Calculated properties

With PBE, we obtain for γ-Nb₄N₃ (+0.75% (110) biaxial strain) a lattice constant a of 4.404 Å, a lattice constant c of 8.716 Å, a density of 8.127 g/cm³, a mean distance to the nearest neighbour of 2.189 Å, a shortest distance from N to its first shell of neighbours of 2.179 Å and a longest distance from N to its first shell of neighbours of 2.207 Å. Measurements on unstrained Nb4N3 (γ, I4/mmm) find a = 4.386, c = 8.683 Å. Measurements on unstrained NbN0.75 (alloy, γ, I4/mmm) find a density of 8.32 g/cm³ (pycnometric).
With PBE, we obtain for HfZrMo₂O₈ (C222) a lattice constant a of 5.586 Å, a lattice constant b of 10.56 Å, a lattice constant c of 5.588 Å, a density of 5.939 g/cm³ and a mean distance to the nearest neighbour of 2.037 Å.
Calculations on Al₄NPAs₂ (Cm) (+1.5% (001) biaxial strain) with r²SCAN yield a lattice constant a of 13.98 Å, a lattice constant b of 3.812 Å, a lattice constant c of 6.442 Å, a density of 3.330 g/cm³, a mean distance to the nearest neighbour of 2.174 Å and a shortest distance from P to its first shell of neighbours of 2.314 Å.
With PBEsol, we obtain for niobium a lattice constant a of 3.270 Å, a density of 8.824 g/cm³, a mean distance to the nearest neighbour of 2.832 Å, a shortest distance from Nb to its first shell of neighbours of 2.832 Å and a longest distance from Nb to its first shell of neighbours of 2.832 Å. In experiments on Nb (Im-3m), a = 3.301 Å (bcc, 298 K) and the density is 8.57 g/cm³ (cubic, 298 K).